r2SCAN meta-GGA run on orthorhombic TlHCO2 in #52 finished: P_s = 0.0 μC/cm2
r2SCAN meta-GGA run on orthorhombic Ca2ZnP2 in #36 finished: P_s = 13.4 μC/cm2, ferroelectric switching barrier (upper bound) = 68.5 meV per atom, upper limit on the depth of the polar energy well = 68.5 meV per atom, ideal polarisation reversal field (upper limit) = 54.4 MV/cm, total-energy difference E(nonpolar reference) − E(polar) = 68.5 meV per atom
r2SCAN+U run on orthorhombic Ca2FeAlO5 in #46 finished: P_s = 41.5 μC/cm2, ferroelectric switching barrier (upper bound) = 101 meV per atom, upper limit on the depth of the polar energy well = 101 meV per atom, ideal polarisation reversal field (upper limit) = 51.2 MV/cm, total-energy difference E(nonpolar reference) − E(polar) = 101 meV per atom
r2SCAN+rVV10 run on monoclinic Sn2P2Se6 in #7 finished: P_s = 27.8 μC/cm2, ferroelectric switching barrier (upper bound) = 7.4 meV per atom, upper limit on the depth of the polar energy well = 2.3 meV per atom, ideal polarisation reversal field (upper limit) = 6.5 MV/cm, total-energy difference E(nonpolar reference) − E(polar) = 2.3 meV per atom